DFT-HSE06 predicts that interstitial H near the interface of amorphous HfO2 on amorphous In3GaZn2O8 (0.6 Å into the amorphous HfO2 from interface 1, bonded to 1 O at charge +1, bonded to 2 Hf + 1 Zn at charge -1) (remark: one site in one model) has a total spin magnetisation in charge state -1 of 0.00 μ_B, a closest-neighbor bond length of the H atom, to Zn, charge state -1 of 1.878 angstrom and an intrinsic atomic orbital (IAO) partial charge of H in charge state -1 of -0.37 e. DFT-r2SCAN gives an O atom (neighbours Zn at 1.96 Å (which has 4 O), Ga at 2.03 Å (5 O), In at 2.13 Å (5 O), In at 2.29 Å (6 O); 2.71 Å from the defect) at an O vacancy (charge +2; the missing O was bonded to 1 In, 1 Ga and 2 Zn; nearest metals Zn at 2.2 Å, Zn at 2.4 Å, In at 2.4 Å, Ga at 3.0 Å and In at 3.6 Å) in InGaZnO4 (amorphous) (remark: such values missed their lab check; a learned potential made the glass; includes a lasting rearrangement of the glass; the sign means little, as η is near 1) an oxygen-17 quadrupolar coupling C_Q of 1.97 MHz and an electric field gradient asymmetry parameter of 0.90. DFT-PBEsol gives Zr-substituted wurtzite AlN (cation-site fraction 6.25%) with compensating cation vacancies (cation-site fraction 2.08%) ((0001) film, biaxial strain ε = +1%, one Al44Zr3N48 quasirandom cell, no domain walls) (remark: not checked against measurements) a piezoelectric tensor component e33 of 2.38 C/m2, a piezoelectric tensor component e31 of -0.60 C/m2, a piezoelectric tensor component e15 of -0.24 C/m2 and an e31,f piezoelectric coefficient of a substrate-clamped film of -1.58 C/m2. r2SCAN+rVV10//rev-vdW-DF2 predicts that the reaction Ta((CH3)3CNH)(NH2)* + H* → Ta(NH2)* + (CH3)3CNH2* on N-terminated ε-TaN(10-11) (remark: this method puts whole depositions too far uphill) has a ΔE_rxn (species adsorbed separately) of 1.18 eV.